r2SCAN with semicore states gives a Zn atom (bonded to 4 O at 1.95 to 2.12 Å) in amorphous mixed oxide of indium, gallium and zinc in the atomic proportions 2:1:2 (quenched, defect-free, sample ID 5) (remark: such values missed their lab check; a learned potential made the glass) an electric quadrupole interaction constant C_Q(⁶⁷Zn) of 20.1 MHz.

r2SCAN meta-GGA predicts that an excess Ca atom in non-crystalline Si₂N₂O (charge state +2, averaged over the lowest-energy site in each cell) (remark: this method missed its lab check; a learned potential made the glass; the guest binds to a flaw of the glass in some cells) has a first-neighbour distance of the Ca atom of 2.27 Å.